At the BLYP level, BaLaCuS2Se in Cmcm shows a computed direct band gap of 1.506 eV.
At the MGGAC level, Cs₂BaCd₂Se₄ in C2/m, no. 12 shows a computed direct band gap of 2.604 eV.
At the hybrid DFT (HSE06) level, Cd₂Sn₅S₇ in R3m, no. 160 shows a computed direct band gap of 0.828 eV.
At the hybrid DFT (HSE06) level, Sc₃Ag₃Te₂Se₄ in C2/m, no. 12 (shear strain of +2.25% between the [001] and [010] directions) shows a computed direct band gap of 1.804 eV, a strain-induced change in total energy of 0.403 meV per atom and a τ of 0.244 GPa.
According to DFT-LDA, MgC₂ in P4₂/mnm, no. 136 (+3% (100) biaxial strain) has a computed direct band gap of 2.888 eV.
At the GW (G0W0@r²SCAN) level, In₂Ga₃P₄As in Cm, no. 8 (2 GPa) shows a computed direct band gap of 1.926 eV.
At the hybrid DFT (HSE06) level, CdTiN2 in I41/amd shows a computed direct band gap of 1.780 eV.
At the hybrid DFT (HSE06) level, InAl3SbAs3 in P3m1 (-1% biaxial strain in the (0001) plane) shows a computed direct band gap of 1.223 eV, a strain-induced change in total energy of 2.390 meV per atom and a mean in-plane stress σ_∥ (positive = tensile) of -1.496 GPa.
At the hybrid DFT (HSE06) level, NaLiNb₂Se₄ in P-3m1, no. 164 shows a computed direct band gap of 1.729 eV.
According to HSE12, In₄GaB₂P₇ in Imm2, no. 44 has a computed direct band gap of 1.227 eV and a median of the energy distribution of optical transitions of 5.317 eV.
At the hybrid DFT (HSE06) level, Pb₃STeSe in C2/m, no. 12 (+2.4% (100) biaxial strain) shows a computed direct band gap of 0.923 eV, a strain-induced change in total energy of 6.554 meV per atom and a mean in-plane stress σ_∥ (positive = tensile) of 1.358 GPa.
According to DFT (PBEsol), monoclinic AlNbO4 in C2/m (+1.5% uniaxial strain along [010], other dimensions held) has a computed direct band gap of 3.781 eV.
According to hybrid DFT (HSE06), quartz-type GeO₂ has a computed direct band gap of 5.631 eV. Experiment gives GeO2 (P3121) a band gap of 6.6 eV (hexagonal, quartz type).
At the WC level, NaZn2AlSe4 in I-42m shows a computed direct band gap of 1.506 eV.
At the r²SCAN+rVV10 level, C₁₂H₄Cl₄Se₂S₄ in P-1, no. 2 (remark: doubtful: the gap is so narrow that the bands may be crossed or inverted) shows a computed direct band gap of 0.218 eV.
At the hybrid DFT (HSE06) level, SrCaCd4Al4N8 in P1 shows a computed direct band gap of 1.764 eV.